Computed values

Cr5NiS8 [P2/m], for T = 600 K | r2SCAN | median mean free path of heat-carrying phonons: 11 nm | median group velocity of heat-carrying phonons: 3.3 km/s | κ-weighted median phonon relaxation time: 3.1 ps
ZrCuKS3 [Cmcm], for T = 300 K | r2SCAN | median mean free path of heat-carrying phonons: 12 nm | median group velocity of heat-carrying phonons: 2.6 km/s | κ-weighted median phonon relaxation time: 5.5 ps
SrO2 [C2/c], for T = 300 K | r2SCAN | median mean free path of heat-carrying phonons: 10 nm | median group velocity of heat-carrying phonons: 2.6 km/s | κ-weighted median phonon relaxation time: 3.8 ps
Al2Se3 [P3m1], for T = 600 K | r2SCAN+rVV10 | median mean free path of heat-carrying phonons: 16 nm | median group velocity of heat-carrying phonons: 2.6 km/s | κ-weighted median phonon relaxation time: 5.4 ps
Ba2VN3 [Cmce], at 300 K | r2SCAN | median mean free path of heat-carrying phonons: 9.7 nm | median group velocity of heat-carrying phonons: 2.4 km/s | κ-weighted median phonon relaxation time: 5.1 ps
PtP2S6 [C2], for T = 600 K | r2SCAN+rVV10 | median mean free path of heat-carrying phonons: 59 nm | median group velocity of heat-carrying phonons: 3.1 km/s | κ-weighted median phonon relaxation time: 18 ps
Li2GeF6 [P321], for T = 300 K | r2SCAN | median mean free path of heat-carrying phonons: 14 nm | median group velocity of heat-carrying phonons: 2.6 km/s | κ-weighted median phonon relaxation time: 4.5 ps
Cd2SrCs2Te4 [C2/m], for T = 300 K | r2SCAN+rVV10 | median mean free path of heat-carrying phonons: 15 nm | median group velocity of heat-carrying phonons: 1.3 km/s | κ-weighted median phonon relaxation time: 12 ps
Tm2O3 [Ia-3], for T = 600 K | r2SCAN | median mean free path of heat-carrying phonons: 71 nm | median group velocity of heat-carrying phonons: 2.6 km/s | κ-weighted median phonon relaxation time: 22 ps
SnSr4Se5 [I4], for T = 300 K | r2SCAN+rVV10 | median mean free path of heat-carrying phonons: 21 nm | median group velocity of heat-carrying phonons: 1.9 km/s | κ-weighted median phonon relaxation time: 8.9 ps
SnCdSbAs [Cc], for T = 300 K | r2SCAN+rVV10 | median mean free path of heat-carrying phonons: 190 nm | median group velocity of heat-carrying phonons: 1.9 km/s | κ-weighted median phonon relaxation time: 95 ps
CrOCl [Pmmn], for T = 600 K | r2SCAN+U+rVV10 | median mean free path of heat-carrying phonons: 24 nm | median group velocity of heat-carrying phonons: 3.8 km/s | κ-weighted median phonon relaxation time: 6.0 ps
MnSrBaS3 [Pnma], for T = 300 K | r2SCAN+rVV10 | median mean free path of heat-carrying phonons: 18 nm | median group velocity of heat-carrying phonons: 2.3 km/s | κ-weighted median phonon relaxation time: 8.5 ps
In2Ca3P4 [Pnnm], for T = 600 K | r2SCAN | median mean free path of heat-carrying phonons: 12 nm | median group velocity of heat-carrying phonons: 2.8 km/s | κ-weighted median phonon relaxation time: 3.8 ps
La2CuInS5 [Pnma], at 300 K | r2SCAN | median mean free path of heat-carrying phonons: 16 nm | median group velocity of heat-carrying phonons: 2.2 km/s | κ-weighted median phonon relaxation time: 7.9 ps
UMgBa3S6 [R-3c], for T = 600 K | r2SCAN+rVV10 | median mean free path of heat-carrying phonons: 19 nm | median group velocity of heat-carrying phonons: 2.4 km/s | κ-weighted median phonon relaxation time: 7.4 ps